Computed values

HSE06 ΔSCF on r2SCAN geometries predicts that the (O_N–Y_Al) defect complex in wurtzite aluminium nitride (charge +1, atom: Y with 4 N at 2.14 to 2.87 Å and 1 O at 2.19 Å, part of the defect) (remark: such values missed their lab check, which had only other elements) has an Y 3d core-level binding energy shift relative to substitutional Y on the Al site in charge state 0 of 1.12 eV. HSE06 ΔSCF on r2SCAN geometries predicts that Y on La's site next to a vacancy of La in hexagonal La2O3 (P-3m1) (charge -3, atom: Y with 5 O at 2.19 to 2.50 Å, part of the defect) (remark: such values missed their lab check, which had only other elements) has an Y 3d core-level binding energy shift relative to substitutional Y on the La site in charge state 0 of -0.53 eV. PBEsol ΔSCF on r2SCAN geometries predicts that the (Y_Hf–Va_O) defect complex in hafnon (hafnium orthosilicate) (charge +1, atom: Y with 7 O at 2.15 to 2.37 Å, part of the defect) (remark: such values missed their lab check, which had only other elements) has an Y 3d core-level binding energy shift relative to substitutional Y on the Hf site in charge state -1 of 1.01 eV.